{"formula": "bare Ru(0001)", "case": "reaction HfCp(NMe2)3 → Hf(C5H5)(NMe2)2* + NMe2* (HfCp(NMe2)3 = (cyclopentadienyl)tris(dimethylamido)hafnium) at a full inhibitor layer of HCOOH (bound by HCOOH → CHO2* + ½ H2; 7.6 per nm²), less one molecule per cell,, 1.57 nm² cell", "xc": "rev-vdW-DF2//r²SCAN+rVV10", "remark": "not checked against measurements; the inhibitors move aside, over an unknown barrier", "energy of the adsorbed products relative to the separated reactants [eV]": -0.58}
{"formula": "Al(CH3)2* + MoCl4* → Al(CH3)2Cl* + MoCl3* on Mo(111)", "xc": "RPBE//rev-vdW-DF2", "remark": "this method puts whole depositions too far uphill", "ΔEr (each adsorbed species calculated separately) [eV]": -2.23}
{"formula": "methylated a-SiO2 representing SiOCH, with surface densities of 2.8 nm⁻² for Si-CH3 and 1.4 nm⁻² for OH", "case": "reaction [C4H9O3P]H* + HfCl4 → [C4H9O3P]HfCl3* + HCl at a full inhibitor layer of butylphosphonic acid (bound by BuPO3H2 + OH* → PC4H10O3* + H2O; 0.7 per nm²), 1.45 nm² surface unit cell", "xc": "optB88-vdW//r²SCAN+rVV10", "remark": "not checked against measurements; a chelated product may be lower; one patch of a glass that a learned potential made; the slab may have a lower form", "energy of the separated products relative to the separated reactants [eV]": -0.41}